Crystal, Symmetry, Case, Method, λ_ep
AuSbTe, "P3m1, trigonal", -, linear response in PBEsol, 0.66
Ti6Si2B, P-62m, spin-orbit: if heavy, linear response in r2SCAN, 0.20
CsCl-type LaIn, Pm-3m, spin-orbit: if heavy, linear response in r2SCAN, 0.25
intermetallic La4PtGa12, "Im-3m, cubic", -, linear response in r2SCAN, 0.38
BaAg3AlSi, P-6m2, -, linear response in PBEsol, 0.91
hafnium niobium nitride (Hf5NbN6), "C2/m, monoclinic", -, linear response in r2SCAN, 1.09
Al2Ti5N8H2, P-3m1, spin-orbit: if heavy, linear response in r2SCAN, 0.92
palladium gallium germanide (Pd2Ga3Ge), "P-4m2, tetragonal", spin-orbit: if heavy, linear response in r2SCAN, 0.74
Ti3C2Se, P63/mmc, -, linear response in r2SCAN, 0.13
Pd4BH2, "Cmmm, orthorhombic", -, linear response in r2SCAN, 0.38
zirconium technetium germanide (ZrTc4Ge3), "Im-3m, cubic", -, linear response in r2SCAN, 0.47
Ni3PtSi4, P21/m, -, linear response in r2SCAN, 0.29
intermetallic ZrNb8, "I4/mmm, tetragonal", -, linear response in r2SCAN, 1.69
scandium hafnium nitride (Sc2Hf5N7), "I4/mmm, tetragonal", -, linear response in r2SCAN, 0.71
YTc3Si2, Cmcm, spin-orbit: if heavy, linear response in r2SCAN, 0.56
intermetallic HfNb5, "P-3m1, trigonal", -, linear response in r2SCAN, 1.84
intermetallic LiNb2Pd, "P4/nmm, tetragonal", spin-orbit: if heavy, linear response in r2SCAN, 0.69
NbMoN, I41md, spin-orbit: if heavy, linear response in r2SCAN, 0.47
sodium scandium sulfide (NaSc3S4), "R-3m, rhombohedral", -, linear response in r2SCAN, 0.59
MgW2C3, P63/mmc, -, linear response in r2SCAN, 0.91
NbTi4C3N2, "I4/mmm, tetragonal", -, linear response in r2SCAN, 0.66
calcium palladium silicide (CaPdSi3), "I4mm, tetragonal", spin-orbit: if heavy, linear response in r2SCAN, 0.61
Ba3Ga2Ge4, P31m, -, linear response in r2SCAN, 1.03
hexagonal tantalum diboride, -, -, linear response in r2SCAN, 1.12